* bare (100)-oriented germanium surface with asymmetric dimers in a primitive (2×2) pattern, surface Ge atom (bonded to 3 Ge, and to O of the adsorbate; 0.7 Å below the adsorbate-free surface's top heavy atom) beside intact adsorbed MeOH, coverage = 0.78/nm2: HSE06 ΔSCF on r²SCAN+rVV10 geometries (remark: a 3p hole stands in for the 3d one) E_B(Ge 3d5/2) (adsorbate-free surface E_vac = 0, calibrated to one experimental line) 34.39 eV, Ge 3d5/2 chemical shift referenced to the substrate's own Ge 3d5/2 line 0.57 eV
* Si0.5Ge0.5(100)-(2×1), with one H on each dimer atom, surface Ge atom (bonded to H and 2 Ge, and to N of the adsorbate; level with the adsorbate-free surface's top heavy atom) beside reacted NF3 (split into F2N (on Ge) and F (on Si)), coverage 0.82 per nm²: r²SCAN ΔSCF on r²SCAN+rVV10 geometries (remark: one random arrangement of the alloy; a 3p hole stands in for the 3d one; other products may be lower) E_B(Ge 3d5/2) (adsorbate-free surface E_vac = 0, calibrated to one experimental line) 34.27 eV, Ge 3d5/2 chemical shift referenced to the substrate's own Ge 3d5/2 line 0.64 eV, ΔBE_initial(Ge 3d5/2) vs. substrate peak 0.31 eV, screening component of the substrate-referenced germanium 3d5/2 binding-energy shift 0.33 eV